RPBE//r²SCAN+rVV10 predicts that the reaction Ni* + 2 Cl* + 2 CH3OH(g) → Ni(OCH3)2(g) + 2 HCl(g) at the added Ni atom (originally bonded to 4 Cl) on NiCl<sub>2</sub>(10-14) surface with one added formula unit of NiCl<sub>2</sub> (1.44 nm² cell) (remark: r2SCAN+rVV10 missed its lab check on which materials etch; its electronic state is in doubt) has an overall reaction energy per atom removed of 1.49 eV.

RPBE//r²SCAN+rVV10 predicts that the etch reaction ScF3(s) + 3 iPrOH(g) → Sc(OiPr)3(g) + 3 HF(g) of bulk crystalline ScF<sub>3</sub> (space group Pm-3m) (remark: only r2SCAN+rVV10 has a lab check's verdict) has an overall reaction energy per atom removed of 4.24 eV.

ωB97M-V//r²SCAN+rVV10 predicts that the etch reaction SnF4(s) + 4 HCOOH(g) → Sn(HCOO)4(g) + 4 HF(g) of bulk SnF4 (space group I4/mmm) (remark: only r2SCAN+rVV10 has a lab check's verdict) has an overall reaction energy per atom removed of 1.56 eV.

RPBE//r²SCAN+rVV10 gives the reaction Zr* + 4 F* + 2 CO(g) → ZrF4(CO)2(g) at the added Zr atom (originally bonded to 6 F) on β-ZrF<sub>4</sub>(100) with one extra ZrF<sub>4</sub> unit (1.54 nm² cell) (remark: not checked against measurements) an overall reaction energy per atom removed of -0.34 eV.

ωB97M-V//r²SCAN+rVV10 gives the etch reaction MnCl2(s) + 2 N2H4(g) → MnCl2(N2H4)2(g) of bulk crystalline MnCl<sub>2</sub> (space group R-3m) (remark: only r2SCAN+rVV10 has a lab check's verdict) an overall reaction energy per atom removed of 0.09 eV.

HSE06-D3(BJ)//r²SCAN+rVV10 gives the etch reaction InF3(s) + 3 Hdmae(g) → In(dmae)3(g) + 3 HF(g) (dmae = 2-dimethylaminoethoxide) of bulk crystalline InF<sub>3</sub> (space group R-3c) (remark: only r2SCAN+rVV10 has a lab check's verdict) an overall reaction energy per atom removed of 2.54 eV.

RPBE//r²SCAN+rVV10 predicts that the reaction Zr* + 4 F* + HI(g) → ZrF3I(g) + HF(g) at the added Zr atom (originally bonded to 6 F) on β-ZrF<sub>4</sub>(100) with one extra ZrF<sub>4</sub> unit (1.54 nm² cell) (remark: r2SCAN+rVV10 missed its lab check on which materials etch) has an overall reaction energy per atom removed of 0.15 eV.

r²SCAN+rVV10 gives the reaction Zr* + 4 F* + 2 SiBr4(g) → Zr vacancy + ZrF2Br2(g) + 2 SiFBr3(g) at a top Zr atom (originally bonded to 6 F; already out on the surface, 6.4 Å from its lattice site) on fluorinated (-111) surface of monoclinic ZrO<sub>2</sub> with 18.0 F atoms per nm² (in a rebuilt form of the surface, 1.33 nm² cell) (remark: this method missed its lab check on which materials etch; the surface has many rebuilt forms, and lower ones may exist; the surface is metastable, as it has a lower form) an overall reaction energy per atom removed of 1.79 eV.